DFT results

Calculations on Zr3Mo2Si3C in P63/mcm with DFT (r2SCAN) yield an E_f of -0.80 eV per atom. In the lab, Mg3As2 (cubic, Ia-3) shows a formation enthalpy of -421 kJ/mol. With r²SCAN+rVV10, we obtain for beta-magnesium arsenide an E_f of -0.76 eV per atom.